First-principles data

With r2SCAN+rVV10, we obtain for ThCu5Sb3 (Pm) a mass per unit volume of 8.84 g/cm3, a ΔE vs. competing phases of 41 meV per atom, a cohesive energy of 4.22 eV atom⁻¹ and a total DOS at the Fermi energy of 0.30 per eV per atom.

Calculations on Sr3MgGeP4 (Pc) with r2SCAN meta-GGA yield a net magnetic moment μ of 0.00 μB per atom.

With r2SCAN+rVV10, we obtain for NbAsO3 (Immm) a mass per unit volume of 6.11 g/cm3, a ΔE vs. competing phases of 196 meV per atom, a cohesive energy of 5.75 eV atom⁻¹ and a total DOS at the Fermi energy of 0.05 per eV per atom.

With r2SCAN meta-GGA, we obtain for LaMn6Te8 (Fm-3m) a heat of formation of -0.64 eV atom⁻¹.